Simulation summary

1. monoclinic SnPtSe4 (P2/m): PBE+D3(BJ) formation energy -0.4 eV/atom
2. monoclinic NbTaAl6 (C2/m), biaxially strained by -2% in the (001) plane: r2SCAN+rVV10 density of states within about 0.2 eV of the Fermi level 0.118 states/eV per atom
3. trigonal MgZn2O3 (P3m1): r2SCAN mean electron effective mass 0.25 m_e
4. LiZn5O3F5 (R3m): vdW-DF2 volume 12 Å³/atom
5. orthorhombic AuCuSn2 (Pmma): AM05 (remark: doubtful: it includes the strain energy of another functional's geometry) formation energy -0.1 eV/atom
6. monoclinic Bi2Sb2STe5 (Pm): LDA calculated band gap 0.2 eV
7. orthorhombic GeSi7 (Amm2), biaxially strained by -1% in the (100) plane: optB86b-vdW calculated smallest direct gap 0.468 eV
8. orthorhombic Sb2CO5 (Imm2): SevenNet-0+D3(BJ) (machine-learned potential) formation energy -1.2 eV/atom